DFT results

Formula & System & Theory & Remark & Result \\
\hline
removal of one bromine atom from an isolated SiHClBrI molecule to leave SiHClI & - & r²SCAN-D4//ωB97X-D3(BJ) & not checked against measurements & bond dissociation energy at 0 K 3.77 eV \\
B1-phase AlN with Zn occupying 4.17% and V occupying 2.08% of cation sites & fully relaxed, single Al$_{45}$Zn$_{2}$VN$_{48}$ SQS & r²SCAN+rVV10 & - & volume per cation site 16.61 Å³ \\
the gas-phase dissociative electron attachment e⁻ + InF3(PMe3) → InF3⁻ + PMe3 & - & r²SCAN-D4//ωB97X-D3(BJ) & not checked against measurements & thermochemical threshold energy at 0 K -0.88 eV \\
gas-phase reaction Ga(nacnac)3 → Ga(nacnac)2 + nacnac & nacnac: N,N'-dimethyl-2,4-pentanediiminato & a collision-limit estimate on PBE0-D3(BJ) & not checked against measurements & log10 of an upper bound on the high-pressure rate constant in s⁻¹ (200 °C) -5.8; log10 of an upper bound on the high-pressure rate constant in s⁻¹ (300 °C) -0.7; log10 of an upper bound on the high-pressure rate constant in s⁻¹ (400 °C) 2.8 \\